Relaxed structures from a DFT study of an ordered monolayer of the silanetriol C6H3F5O3Si (O-H* + R-Si(OH)3 → O-Si(OH)2R* + H2O, R = pentafluorophenyl) on hydroxylated α-Al2O3(0001), with 15.3 bridging OH per nm²

They can include metastable forms, forms that only their symmetry keeps from distorting, and reference structures, such as a clean host or a free molecule. Many lattices were held, and may come from another functional. Learned potentials proposed many of the starting structures, and made any amorphous part.

A slab (21 Al, 12 C, 10 F, 11 H, 40 O and 2 Si atoms), relaxed in rev-vdW-DF2 with the first 15 atoms held:
96
Lattice="1.7966 12.4468 0 -4.4914 1.5559 0 0 0 36" pbc="T T F"
Al -4.49 1.556 1
Al -0.897 4.668 1
Al -1.796 9.335 1
O -1.574 0.59 1.137
O -3.192 2.625 1.137
O -0.621 3.009 1.137
O -2.472 5.258 1.137
O 0.401 5.737 1.137
O -1.519 7.677 1.137
O 1.121 8.369 1.137
O -0.498 10.404 1.137
O -2.417 12.344 1.137
Al -3.592 4.149 2.002
Al 0.001 7.261 2.002
Al -0.897 11.929 2.002
Al -1.796 2.074 2.304
Al -2.696 6.741 2.295
Al 0.9 9.858 2.298
O -0.226 1.628 3.308
O -2.197 3.67 3.302
O -3.879 5.603 3.296
O -1.111 6.287 3.299
O -3.093 8.325 3.287
O -0.278 8.714 3.286
O -2.01 10.963 3.301
O 0.508 11.457 3.302
O -1.183 13.378 3.317
Al -0.002 0.015 4.211
Al -0.902 4.665 4.181
Al -1.792 9.324 4.161
Al -3.591 4.157 4.646
Al 0 7.244 4.629
Al -0.898 11.941 4.637
O -3.159 9.795 5.442
O -3.389 2.508 5.493
O -0.614 3.246 5.521
O -2.303 5.191 5.501
O 0.215 5.621 5.53
O -1.505 7.904 5.478
O -0.652 10.314 5.493
O -2.453 12.565 5.543
O 0.401 12.909 5.555
Al 0.92 9.773 6.346
Al -1.804 2.088 6.454
Al -2.697 6.797 6.473
Al -0.926 4.703 6.771
Al -1.752 9.329 6.766
Al 1.754 12.441 6.864
H -1.457 11.616 7.426
O -2.144 3.595 7.537
H -4.002 3.695 7.456
O -2.931 1.118 7.594
O -1.305 6.277 7.592
O -0.189 8.924 7.557
O -2.158 10.933 7.566
O -0.34 1.627 7.651
H 0.67 7.081 7.699
O -2.908 8.273 7.656
O 0.548 4.361 7.893
O 0.789 11.503 8.113
H -2.054 3.565 8.514
H -0.021 9.062 8.525
H -1.467 6.294 8.55
H -1.04 13.423 8.558
H -1.879 11.453 9.211
H 0.222 1.972 9.283
Si 0.384 4.126 9.506
Si 0.287 11.364 9.652
O -1.204 4.509 9.774
O -1.243 11.946 9.801
O -3.815 4.13 9.939
O 0.335 9.736 9.951
F -0.088 7.047 10.061
H -1.637 4.193 10.59
F -1.81 1.788 10.679
H 0.118 9.41 10.843
C -3.349 6.742 10.911
C 0.618 6.475 11.071
C 1.084 12.172 11.183
C -1.001 1.052 11.501
F -2.314 4.946 12.143
C -2.752 6.233 12.068
F -2.44 11.711 12.103
C -2.661 13.049 12.162
C 0.664 7.188 12.263
F 0.011 8.377 12.391
C -0.507 1.706 12.622
F -0.769 3.017 12.83
C -2.619 6.943 13.262
C -2.145 13.67 13.298
C -3.169 8.214 13.369
C -4.197 2.573 13.523
F -1.418 12.966 14.194
F -1.987 6.391 14.317
F -3.098 8.905 14.515
F -3.696 3.195 14.603

A slab (21 Al, 12 C, 10 F, 11 H, 40 O and 2 Si atoms), relaxed in rev-vdW-DF2 with the first 15 atoms held:
96
Lattice="2.6948 7.7793 0 -5.3896 6.2234 0 0 0 36" pbc="T T F"
Al -0.897 4.668 1
Al -5.389 6.224 1
Al -1.796 9.335 1
O -0.621 3.009 1.137
O -2.472 5.258 1.137
O 0.401 5.737 1.137
O -4.091 7.293 1.137
O -1.519 7.677 1.137
O 1.121 8.369 1.137
O -3.37 9.925 1.137
O -0.498 10.404 1.137
O -2.417 12.344 1.137
Al 0.899 2.594 2.002
Al -3.592 4.149 2.002
Al 0.001 7.261 2.002
Al -1.794 2.077 2.299
Al 1.797 5.188 2.299
Al -2.694 6.741 2.298
O -0.225 1.625 3.31
O -2.191 3.669 3.297
O 0.611 4.046 3.304
O -3.875 5.595 3.309
O -1.113 6.294 3.296
O 1.405 6.788 3.303
O -3.093 8.332 3.279
O -0.272 8.717 3.3
O -2.01 10.959 3.305
Al -0.903 4.676 4.183
Al -5.385 6.226 4.202
Al -1.796 9.324 4.162
Al 0.88 2.584 4.634
Al -3.584 4.146 4.646
Al 0.015 7.28 4.639
O -3.17 9.793 5.449
O -0.63 3.241 5.537
O -2.269 5.143 5.508
O 0.23 5.652 5.496
O -4.271 7.182 5.482
O -1.515 7.902 5.479
O -0.647 10.307 5.528
O -2.449 12.567 5.525
O 1.31 8.25 5.562
Al -3.591 11.347 6.343
Al -2.688 6.761 6.41
Al -1.765 2.081 6.528
Al 0.002 0.035 6.831
Al -0.891 4.68 6.794
Al -1.789 9.355 6.751
H -1.503 11.637 7.442
O -3.793 5.746 7.532
O 0.687 4.299 7.571
O -1.27 6.265 7.636
H -0.541 6.925 7.611
O -2.949 8.263 7.615
O -0.274 8.949 7.641
O -2.2 10.944 7.555
O -0.346 1.599 7.677
H 0.398 2.245 7.703
O -1.938 3.586 7.878
O 1.716 6.881 8.062
H 0.931 4.487 8.516
H -3.711 5.814 8.5
H -2.751 8.049 8.543
H -0.162 8.696 8.582
H -1.797 11.271 9.196
H -1.325 5.741 9.291
Si -2.258 3.76 9.491
Si 1.449 6.776 9.646
O -1.159 11.82 9.723
O 1.386 5.152 9.942
O -0.012 7.529 9.906
O -1.453 5.085 10.035
F -3.809 7.003 9.991
H 0.766 4.815 10.615
H -0.502 7.362 10.734
C -1.946 2.591 10.982
F 0.385 3.082 11.115
C -4.296 6.421 11.127
C 2.544 7.359 11.107
F -1.546 9.655 11.116
C -0.772 2.694 11.727
C -0.349 9.886 11.714
C -3.461 6.452 12.236
F -2.246 7.041 12.178
C 2.141 6.841 12.341
F 0.907 6.251 12.458
C -0.671 2.44 13.091
C -0.301 9.611 13.081
C -3.888 5.873 13.43
C -2.46 13.074 13.489
F 0.502 2.599 13.741
F -1.4 9.197 13.742
C 0.894 9.785 13.779
F -3.101 5.905 14.518
F -2.907 12.543 14.643
F 0.961 9.511 15.091

A slab (21 Al, 12 C, 10 F, 11 H, 40 O and 2 Si atoms), relaxed in rev-vdW-DF2 with the first 15 atoms held:
96
Lattice="1.7966 12.4468 0 -4.4914 1.5559 0 0 0 36" pbc="T T F"
Al -4.49 1.556 1
Al -0.897 4.668 1
Al -1.796 9.335 1
O -1.574 0.59 1.137
O -3.192 2.625 1.137
O -0.621 3.009 1.137
O -2.472 5.258 1.137
O 0.401 5.737 1.137
O -1.519 7.677 1.137
O 1.121 8.369 1.137
O -0.498 10.404 1.137
O -2.417 12.344 1.137
Al -3.592 4.149 2.002
Al 0.001 7.261 2.002
Al -0.897 11.929 2.002
Al -1.796 2.075 2.304
Al -2.696 6.739 2.295
Al 0.9 9.859 2.297
O -0.226 1.628 3.308
O -2.195 3.668 3.302
O -3.878 5.603 3.296
O -1.109 6.286 3.301
O -3.093 8.327 3.285
O -0.276 8.715 3.286
O -2.012 10.964 3.301
O 0.507 11.458 3.302
O -1.185 13.377 3.317
Al -0.004 0.016 4.213
Al -0.899 4.661 4.188
Al -1.792 9.325 4.152
Al -3.589 4.154 4.646
Al -0.001 7.242 4.628
Al -0.901 11.948 4.639
O -3.386 2.505 5.494
O -0.606 3.249 5.523
O -2.298 5.183 5.498
O 0.229 5.625 5.531
O -1.51 7.911 5.47
O -3.164 9.793 5.452
O -0.658 10.319 5.49
O -2.458 12.563 5.545
O 0.4 12.912 5.554
Al 0.904 9.778 6.359
Al -1.798 2.098 6.46
Al -2.683 6.777 6.458
Al -1.773 9.356 6.741
Al -0.914 4.716 6.79
Al 1.756 12.439 6.862
H -1.485 11.637 7.446
O -2.133 3.604 7.54
H -3.995 3.687 7.464
O -2.927 1.112 7.598
O -1.329 6.27 7.632
O -2.933 8.295 7.636
O -0.228 8.923 7.551
O -2.174 10.938 7.57
O -0.337 1.621 7.651
H -0.561 6.885 7.69
O 0.574 4.363 7.888
O 0.789 11.483 8.099
H -2.014 3.604 8.522
H -2.625 8.008 8.514
H -0.007 9.016 8.513
H -2.818 1.022 8.565
H -1.87 11.41 9.226
H 0.267 1.925 9.295
Si 0.434 4.074 9.501
Si 0.305 11.32 9.645
O -1.16 4.378 9.795
O -1.226 11.886 9.819
O -3.736 4.079 9.926
O 0.374 9.688 9.935
F -0.096 6.987 10.056
H -1.568 4.015 10.602
F -1.77 1.733 10.662
H 0.185 9.364 10.835
C -3.326 6.709 10.909
C 0.613 6.431 11.072
C 1.113 12.118 11.175
C -0.966 1 11.488
F -2.263 4.935 12.148
C -2.722 6.211 12.069
F -2.43 11.654 12.112
C -2.638 12.995 12.158
C 0.653 7.152 12.26
F -0.006 8.34 12.375
C -0.471 1.658 12.608
F -0.737 2.968 12.813
C -2.61 6.924 13.263
C -2.118 13.62 13.29
C -3.175 8.19 13.368
C -4.163 2.525 13.511
F -1.395 12.916 14.19
F -1.977 6.382 14.323
F -3.106 8.886 14.511
F -3.66 3.148 14.589

A slab (21 Al, 9 H and 36 O atoms), relaxed in rev-vdW-DF2 with the first 15 atoms held:
66
Lattice="1.7966 12.4468 0 -4.4914 1.5559 0 0 0 36" pbc="T T F"
Al -4.49 1.556 1
Al -0.897 4.668 1
Al -1.796 9.335 1
O -1.574 0.59 1.137
O -3.192 2.625 1.137
O -0.621 3.009 1.137
O -2.472 5.258 1.137
O 0.401 5.737 1.137
O -1.519 7.677 1.137
O 1.121 8.369 1.137
O -0.498 10.404 1.137
O -2.417 12.344 1.137
Al -3.592 4.149 2.002
Al 0.001 7.261 2.002
Al -0.897 11.929 2.002
Al -1.796 2.074 2.301
Al -2.695 6.745 2.299
Al 0.899 9.854 2.302
O -0.217 1.623 3.303
O -2.195 3.67 3.3
O -3.877 5.601 3.298
O -1.121 6.291 3.296
O -3.094 8.335 3.299
O -0.284 8.713 3.297
O -2.011 10.958 3.3
O 0.505 11.448 3.297
O -1.175 13.381 3.298
Al -0.9 4.673 4.172
Al -1.797 9.335 4.19
Al -2.688 13.997 4.182
Al -3.6 4.148 4.64
Al -0.002 7.269 4.64
Al -0.894 11.921 4.644
O -3.375 2.52 5.508
O -0.627 3.231 5.51
O -2.306 5.152 5.515
O 0.193 5.63 5.499
O -1.522 7.894 5.504
O -3.179 9.817 5.499
O -0.671 10.292 5.508
O -2.412 12.569 5.502
O 0.412 12.923 5.51
Al -1.795 2.065 6.436
Al -2.715 6.762 6.434
Al 0.922 9.848 6.436
Al -0.017 0.019 6.783
Al -0.937 4.67 6.759
Al -1.793 9.325 6.8
O -2.96 1.081 7.623
O -1.289 6.235 7.631
O -0.232 8.859 7.63
O -0.413 1.551 7.696
O -2.061 3.548 7.686
O 0.592 4.244 7.688
H 0.642 7.045 7.7
O -2.943 8.21 7.68
O -2.185 10.876 7.682
O 0.655 11.33 7.68
H -1.413 11.49 7.704
H -4.133 3.719 7.751
H -2.77 1.305 8.547
H -1.625 3.224 8.495
H 0.674 4.785 8.494
H -1.61 6.255 8.545
H 1.064 11.025 8.51
H -0.129 9.135 8.555

A slab (14 Al, 6 C, 5 F, 7 H, 26 O and 1 Si atoms), relaxed in rev-vdW-DF2 with the first 10 atoms held:
59
Lattice="2.6948 7.7793 0 -4.4914 1.5559 0 0 0 36" pbc="T T F"
Al -4.49 1.556 1
Al -0.897 4.668 1
O -1.574 0.59 1.137
O -3.192 2.625 1.137
O -0.621 3.009 1.137
O -2.472 5.258 1.137
O 0.401 5.737 1.137
O -1.519 7.677 1.137
Al -3.592 4.149 2.002
Al 0.001 7.261 2.002
Al -1.796 2.074 2.299
Al -2.694 6.742 2.298
O -0.215 1.619 3.309
O -2.197 3.665 3.299
O 0.614 4.045 3.288
O -1.115 6.296 3.297
O 1.402 6.78 3.305
O -0.281 8.712 3.301
Al -0.896 4.673 4.175
Al -1.796 9.33 4.186
Al -3.59 4.15 4.635
Al 0.002 7.26 4.645
O -1.401 0.487 5.525
O -3.368 2.487 5.518
O -0.623 3.238 5.487
O -2.29 5.159 5.479
O 0.213 5.625 5.494
O -1.508 7.901 5.529
Al -1.78 2.101 6.414
Al 1.783 5.18 6.447
Al -0.927 4.697 6.774
Al -1.778 9.317 6.793
O -0.37 1.597 7.574
H 0.341 2.292 7.593
O -2.072 3.558 7.582
O 0.614 4.184 7.618
O 1.481 6.698 7.603
O -1.343 6.217 7.667
H -0.574 6.832 7.714
O -3.088 1.135 7.969
H -2.239 3.501 8.547
H 1.654 6.517 8.543
H 0.738 4.408 8.556
H -0.773 1.241 8.924
Si -2.797 1.252 9.604
O -1.207 0.953 9.811
F 0.281 5.957 9.906
O -3.057 2.801 10.126
H -3.987 2.994 10.39
C -0.657 6.442 10.777
C -0.966 7.807 10.794
F -0.776 4.205 11.577
C -1.177 5.493 11.649
C -1.8 8.179 11.862
F -0.278 0.14 12.133
C -2.069 5.904 12.636
C -2.369 7.259 12.745
F -2.587 5.019 13.5
F 1.296 6.123 13.728

A slab (14 Al, 6 C, 5 F, 7 H, 26 O and 1 Si atoms), relaxed in rev-vdW-DF2 with the first 10 atoms held:
59
Lattice="2.6948 7.7793 0 -4.4914 1.5559 0 0 0 36" pbc="T T F"
Al -4.49 1.556 1
Al -0.897 4.668 1
O -1.574 0.59 1.137
O -3.192 2.625 1.137
O -0.621 3.009 1.137
O -2.472 5.258 1.137
O 0.401 5.737 1.137
O -1.519 7.677 1.137
Al -3.592 4.149 2.002
Al 0.001 7.261 2.002
Al -1.795 2.078 2.299
Al -2.694 6.741 2.3
O -0.215 1.628 3.304
O -2.19 3.672 3.301
O 0.614 4.041 3.315
O -1.118 6.287 3.301
O 1.399 6.777 3.286
O -0.277 8.715 3.29
Al -0.902 4.671 4.203
Al -1.791 9.33 4.162
Al 0.897 2.606 4.648
Al 0.003 7.248 4.632
O -3.352 2.536 5.506
O -0.648 3.232 5.548
O -2.281 5.135 5.534
O 0.221 5.624 5.5
O -1.513 7.905 5.476
O 1.322 8.249 5.473
Al -1.784 2.026 6.406
Al -2.679 6.758 6.44
Al -4.484 1.57 6.751
Al -0.913 4.7 6.836
O -2.937 1.133 7.583
O -0.383 1.573 7.618
H 0.335 2.251 7.566
O 0.675 4.213 7.586
O 1.541 6.708 7.631
O -1.285 6.275 7.663
H -0.513 6.891 7.682
O -1.944 3.689 8.014
H -2.85 1.351 8.539
H 0.852 4.232 8.541
H 1.811 6.44 8.525
H 0.044 1.992 9.579
Si -1.672 3.403 9.593
O -2.821 2.257 9.987
O -0.173 2.865 9.98
F 0.189 5.86 10.028
H -2.785 1.87 10.881
C -1.779 4.806 10.889
C -0.85 5.848 10.911
C -0.869 6.881 11.843
F 0.092 7.846 11.835
C -2.673 4.803 11.969
F -3.476 3.74 12.223
C -1.854 6.901 12.826
C -2.758 5.844 12.893
F -1.899 7.899 13.726
F 0.809 4.263 13.878

A slab (14 Al, 6 C, 5 F, 7 H, 26 O and 1 Si atoms), relaxed in rev-vdW-DF2 with the first 10 atoms held:
59
Lattice="2.6948 7.7793 0 -4.4914 1.5559 0 0 0 36" pbc="T T F"
Al -4.49 1.556 1
Al -0.897 4.668 1
O -1.574 0.59 1.137
O -3.192 2.625 1.137
O -0.621 3.009 1.137
O -2.472 5.258 1.137
O 0.401 5.737 1.137
O -1.519 7.677 1.137
Al -3.592 4.149 2.002
Al 0.001 7.261 2.002
Al -1.795 2.078 2.298
Al -2.694 6.74 2.3
O -0.216 1.628 3.304
O -2.191 3.673 3.3
O 0.613 4.042 3.314
O -1.117 6.288 3.303
O 1.4 6.778 3.289
O -0.277 8.714 3.291
Al -0.902 4.672 4.208
Al -1.791 9.331 4.16
Al 0.897 2.607 4.641
Al 0.006 7.247 4.635
O -3.35 2.53 5.5
O -0.651 3.232 5.541
O -2.284 5.134 5.533
O 0.22 5.624 5.502
O -1.511 7.904 5.483
O 1.319 8.252 5.483
Al -1.789 2.039 6.413
Al -2.684 6.754 6.445
Al -4.474 1.55 6.741
Al -0.924 4.695 6.849
H 0.409 2.254 7.442
O -2.931 1.157 7.626
O -0.326 1.596 7.567
O 0.671 4.195 7.574
O 1.544 6.715 7.631
O -1.287 6.275 7.665
H -0.516 6.89 7.695
O -1.966 3.683 8.006
H 0.837 4.24 8.529
H 1.776 6.462 8.541
H -2.937 1.428 8.576
H -0.342 2.04 9.018
Si -1.822 3.419 9.636
O -0.413 2.607 9.863
F 0.382 5.58 9.915
O -3.003 2.374 10.137
H -3.841 2.81 10.423
C -1.724 4.901 10.835
C -0.643 5.786 10.798
F 0.641 7.636 11.567
C -0.465 6.866 11.655
C -2.607 5.131 11.902
F 0.867 2.729 12.18
C -1.417 7.102 12.644
C -2.486 6.218 12.77
F -1.28 8.133 13.491
F 1.098 4.851 13.753
